Simulation summary

Q: What does r2SCAN+rVV10 give for the band of the Si-C stretch of CH3 bonded to Si (one mode per cell) at the reacting site after the step SiH3CH3(g) → SiH3* + CH3* (at the two atoms of one dimer (bare Si and bare Si)) on otherwise H-terminated Si(001)-2×1 (cell covering 2.4 square nanometres) (remark: the product may have lower forms)?
A: The mean length of the stretching bonds is 1.897 Å and the Cartesian force constant between the bond's two atoms (along the bond) is 12.6 eV/Å².

Q: What does r2SCAN+rVV10 give for the band of the C-C stretch of CH3 bonded to C (mixed with the rock of CH3 bonded to C; the higher in wavenumber of 2 such; 2 modes per cell) at the reacting site after the step O-H* + SiMe3(NEt2) → O-SiMe2(NEt2)* + CH4 on amorphous SiO2 slab bearing 4.1 OH per square nanometer of surface (cell covering 1.5 square nanometres) (remark: one small patch, and a learned potential made the glass; the product may have lower forms)?
A: The mean length of the stretching bonds is 1.524 Å, the Cartesian force constant between the bond's two atoms (along the bond) is 18.1 eV/Å² and the share of the named motion in the band is 40 %.

Task: estimate the PBEsol result for the band of the Ru-O stretch of OH bonded to Hf and Ru (mixed with the bend of OH bonded to Hf and Ru; one mode per cell) at the reacting site after the step O-H* + Ru(EtCp)(dmpd) → O-Ru(EtCp)* + Hdmpd (dmpd = 2,4-dimethylpentadienyl) on hydroxylated (-111) face of monoclinic-phase HfO2 with singly coordinated OH at 2.3 nm⁻² and bridging OH at 2.3 nm⁻² (cell covering 1.3 square nanometres) (remark: the product may have lower forms).
Answer: mean length of the stretching bonds 2.075 Å

Q: What does rev-vdW-DF2 give for the band of the Si-N stretch of NH2 bonded to Si (2 modes per cell) at the reacting site before the step N-H* + SiMe3Cl → N-SiMe3* + HCl on β-Si3N4(0001) with 6.0 NH2/nm² and 6.0 NH/nm² (cell covering 1.5 square nanometres)?
A: The mean length of the stretching bonds is 1.741 Å.

Task: estimate the r2SCAN+rVV10 result for the band of the C-H stretch of CH2 bonded to C and two Mo (the higher in wavenumber of 2 such; one mode per cell) at the reacting site after the step Et* → CH2=CH2* + H* (earlier: Et is adsorbed alone) on pristine Mo(110) slab (cell covering 1.1 square nanometres) (remark: the product may have lower forms).
Answer: mean length of the stretching bonds 1.091 Å and Cartesian force constant between the bond's two atoms (along the bond) 30.9 eV/Å²

Task: estimate the r2SCAN+rVV10 result for the band of the Ga-O stretch of OH bonded to Ga (the higher in wavenumber of 2 such; one mode per cell) at the reacting site before the step O-H* + SiMe3(NMe2) → O-SiMe3* + HNMe2 on amorphous InGaZnO4 slab bearing 6.9 OH per square nanometer of surface (cell covering 1.2 square nanometres) (remark: one small patch, and a learned potential made the glass).
Answer: mean length of the stretching bonds 1.789 Å and Cartesian force constant between the bond's two atoms (along the bond) 19.8 eV/Å²

Q: What does PBEsol give for the band of the Al-O stretch of OH bonded to two Al (mixed with the bend of OH bonded to two Al; one mode per cell) at the reacting site before the step O-H* + (O)2MoF4* → (O)3MoF3* + HF (earlier: MoF6 binds at O-H and loses F as HF, then the grafted group loses F as HF to another O-H) on hydroxylated α-Al2O3(0001), with 15.3 bridging OH per nm² (1.4 nm² cell)?
A: The mean length of the stretching bonds is 1.811 Å.

Task: estimate the r2SCAN+rVV10 result for the band of the C-H stretch of CH3 bonded to N (the 2nd highest in wavenumber of 7 such; 2 modes per cell) at the reacting site after the step Ta(NMe2)5 → Ta(NMe2)4* + NMe2* on pristine Ru(0001) slab (cell covering 1.0 square nanometres) (remark: the product may have lower forms).
Answer: mean length of the stretching bonds 1.089 Å and Cartesian force constant between the bond's two atoms (along the bond) 30.1 eV/Å²

Task: estimate the r2SCAN+rVV10 result for the band of the antisymmetric In-O stretch of O bonded to Hf and three In (mixed with the In-O stretch of O bonded to Hf and two In; one mode per cell) at the reacting site after the step HfCl4 → HfCl3* + Cl* on bare In2O3(111) (bixbyite, Ia-3) (cell covering 1.8 square nanometres) (remark: the product may have lower forms).
Answer: mean length of the stretching bonds 2.201 Å and Cartesian force constant between the bond's two atoms (along the bond) 4.6 eV/Å²

Task: estimate the r2SCAN+rVV10 result for the band of the symmetric Ir-C stretch of CH bonded to two C and Ir (one mode per cell) at the reacting site after the step RuCp2 → Ru(C5H5)* + C5H5* on bare Ir(111) (1.0 nm² cell) (remark: the product may have lower forms).
Answer: mean length of the stretching bonds 2.194 Å, Cartesian force constant between the bond's two atoms (along the bond) 3.9 eV/Å² and share of the named motion in the band 61 %